Calculations on the Mn3Ir (10-10) surface (P6_3/mmc) (thickness t = 13.4 Å) with DFT-PBEsol (remark: doubtful: it includes the strain energy of another functional's geometry) yield an E_surf of 3.14 J/m2.

Calculations on a (10-10)-oriented film of ruthenium metal (about 9 Å thick, with cobalt in place of the outermost ruthenium) with DFT-PBE yield a calculated band gap of 0.00 eV.

With HSE06+D3(BJ), we obtain for the In2Ga3PAs4 (11-20) surface (R3m) (thickness t = 6.1 Å) a calculated band gap of 1.00 eV.

Calculations on the lanthanum yttrium oxide (10-10) surface (R32) (thickness t = 5.2 Å) with r²SCAN+D3(BJ)-ATM (remark: doubtful: it includes the strain energy of another functional's geometry) yield an E_surf of 1.31 J/m2.